Crystal; Symmetry; Case; Functional; Result
Na2CdCl4; Pbam; temperature: 300; r2SCAN+rVV10; "lattice thermal conductivity in its best direction at 300 K by the Boltzmann equation in r2SCAN 1.47 W/(m K); lattice thermal conductivity in its worst direction at 300 K by the Boltzmann equation in r2SCAN 0.93 W/(m K); ratio of the best direction's lattice thermal conductivity to the worst's at 300 K by the Boltzmann equation in r2SCAN 1.59; mean lattice thermal conductivity with one isotope of each element at 300 K by the Boltzmann equation in r2SCAN 1.12 W/(m K); mean width of the phonons, as a share of their frequency, in r2SCAN with dispersion forces at 300 K 7.0 %; share of the lattice thermal conductivity that is tunnelling between modes in r2SCAN with dispersion forces at 300 K 26 %"
γ-disodium tetrafluoroberyllate; -; -; r2SCAN; "lattice thermal conductivity in its best direction at 300 K by the Boltzmann equation in r2SCAN 3.05 W/(m K); free path beyond which half of the heat is carried at 300 K by the Boltzmann equation in r2SCAN 9.9 nm; mean lattice thermal conductivity with one isotope of each element at 300 K by the Boltzmann equation in r2SCAN 2.56 W/(m K); share of the heat-carrying phonons' scattering that is by four-phonon collisions at 300 K by the Boltzmann equation in r2SCAN 13 %"
rhombohedral Rb3AsSe4; R3c; temperature: 300; r2SCAN; "lattice thermal conductivity in its best direction at 300 K by the Boltzmann equation in r2SCAN 0.28 W/(m K); mean lattice thermal conductivity with one isotope of each element at 300 K by the Boltzmann equation in r2SCAN 0.27 W/(m K); mean width of the phonons, as a share of their frequency, in r2SCAN at 300 K 7.4 %; share of the lattice thermal conductivity that is tunnelling between modes in r2SCAN at 300 K 52 %; share of the heat-carrying phonons' scattering that is by four-phonon collisions at 300 K by the Boltzmann equation in r2SCAN 22 %; free path beyond which half of the heat is carried at 300 K by the Boltzmann equation in r2SCAN 1.3 nm"
orthorhombic LaSeBr; Pnma; temperature: 300; r2SCAN+rVV10; "lattice thermal conductivity in its best direction at 300 K by the Boltzmann equation in r2SCAN 0.74 W/(m K); lattice thermal conductivity in its worst direction at 300 K by the Boltzmann equation in r2SCAN 0.68 W/(m K); ratio of the best direction's lattice thermal conductivity to the worst's at 300 K by the Boltzmann equation in r2SCAN 1.10; mean lattice thermal conductivity with one isotope of each element at 300 K by the Boltzmann equation in r2SCAN 0.71 W/(m K); mean width of the phonons, as a share of their frequency, in r2SCAN with dispersion forces at 300 K 5.6 %; share of the lattice thermal conductivity that is tunnelling between modes in r2SCAN with dispersion forces at 300 K 29 %"
rhombohedral PtSiS; R3; temperature: 300; r2SCAN; "lattice thermal conductivity in its best direction at 300 K by the Boltzmann equation in r2SCAN 36.75 W/(m K); mean lattice thermal conductivity with one isotope of each element at 300 K by the Boltzmann equation in r2SCAN 35.37 W/(m K); share of the heat-carrying phonons' scattering that is by four-phonon collisions at 300 K by the Boltzmann equation in r2SCAN 4 %; free path beyond which half of the heat is carried at 300 K by the Boltzmann equation in r2SCAN 214.4 nm"
orthorhombic BaSm2O4; Pnma; temperature: 300; r2SCAN; "lattice thermal conductivity in its best direction at 300 K by the Boltzmann equation in r2SCAN 6.18 W/(m K); mean lattice thermal conductivity with one isotope of each element at 300 K by the Boltzmann equation in r2SCAN 3.95 W/(m K); share of the heat-carrying phonons' scattering that is by four-phonon collisions at 300 K by the Boltzmann equation in r2SCAN 7 %; free path beyond which half of the heat is carried at 300 K by the Boltzmann equation in r2SCAN 25.2 nm; lattice thermal conductivity along a at 300 K by the Boltzmann equation in r2SCAN 3.03 W/(m K); lattice thermal conductivity along b at 300 K by the Boltzmann equation in r2SCAN 6.18 W/(m K)"
TaBO4; I41/amd; temperature: 300, grain: 20; r2SCAN; "lattice thermal conductivity in its best direction at 300 K by the Boltzmann equation in r2SCAN 52.13 W/(m K); lattice thermal conductivity in its worst direction at 300 K by the Boltzmann equation in r2SCAN 43.09 W/(m K); ratio of the best direction's lattice thermal conductivity to the worst's at 300 K by the Boltzmann equation in r2SCAN 1.21; mean lattice thermal conductivity with one isotope of each element at 300 K by the Boltzmann equation in r2SCAN 46.26 W/(m K); mean width of the phonons, as a share of their frequency, at 300 K by the Boltzmann equation in r2SCAN 0.6 %; share of the lattice thermal conductivity that is tunnelling between modes at 300 K by the Boltzmann equation in r2SCAN 1 %"
monoclinic LaGe2O5F; Cm; temperature: 300, grain: 20; r2SCAN; "lattice thermal conductivity in its best direction at 300 K by the Boltzmann equation in r2SCAN 3.77 W/(m K); mean lattice thermal conductivity with one isotope of each element at 300 K by the Boltzmann equation in r2SCAN 3.04 W/(m K); share of the heat-carrying phonons' scattering that is by four-phonon collisions at 300 K by the Boltzmann equation in r2SCAN 17 %; free path beyond which half of the heat is carried at 300 K by the Boltzmann equation in r2SCAN 15.3 nm"
tetragonal RaIF; P4/nmm; temperature: 300; r2SCAN; "lattice thermal conductivity in its best direction at 300 K by the Boltzmann equation in r2SCAN 1.75 W/(m K); lattice thermal conductivity in its worst direction at 300 K by the Boltzmann equation in r2SCAN 0.88 W/(m K); ratio of the best direction's lattice thermal conductivity to the worst's at 300 K by the Boltzmann equation in r2SCAN 2.00; mean lattice thermal conductivity with one isotope of each element at 300 K by the Boltzmann equation in r2SCAN 1.46 W/(m K); mean width of the phonons, as a share of their frequency, at 300 K by the Boltzmann equation in r2SCAN 3.3 %; share of the lattice thermal conductivity that is tunnelling between modes at 300 K by the Boltzmann equation in r2SCAN 6 %"
ullmannite-type IrSbS; -; temperature: 300; r2SCAN; "lattice thermal conductivity in its best direction at 300 K by the Boltzmann equation in r2SCAN 22.65 W/(m K); lattice thermal conductivity in its worst direction at 300 K by the Boltzmann equation in r2SCAN 22.65 W/(m K); ratio of the best direction's lattice thermal conductivity to the worst's at 300 K by the Boltzmann equation in r2SCAN 1.00; mean lattice thermal conductivity with one isotope of each element at 300 K by the Boltzmann equation in r2SCAN 22.98 W/(m K); mean width of the phonons, as a share of their frequency, at 300 K by the Boltzmann equation in r2SCAN 0.2 %; share of the lattice thermal conductivity that is tunnelling between modes at 300 K by the Boltzmann equation in r2SCAN 0.0 %"
orthorhombic Cs2NiSb2; Cmcm; temperature: 300; r2SCAN+rVV10; "lattice thermal conductivity in its best direction at 300 K by the Boltzmann equation in r2SCAN 0.61 W/(m K); mean lattice thermal conductivity with one isotope of each element at 300 K by the Boltzmann equation in r2SCAN 0.44 W/(m K); share of the heat-carrying phonons' scattering that is by four-phonon collisions at 300 K by the Boltzmann equation in r2SCAN 26 %; free path beyond which half of the heat is carried at 300 K by the Boltzmann equation in r2SCAN 3.9 nm"
hexagonal MgMoN2; P63/mmc; -; r2SCAN; "lattice thermal conductivity in its best direction at 300 K by the Boltzmann equation in r2SCAN 67.02 W/(m K); free path beyond which half of the heat is carried at 300 K by the Boltzmann equation in r2SCAN 83.6 nm; mean lattice thermal conductivity with one isotope of each element at 300 K by the Boltzmann equation in r2SCAN 66.84 W/(m K); share of the heat-carrying phonons' scattering that is by four-phonon collisions at 300 K by the Boltzmann equation in r2SCAN 2 %"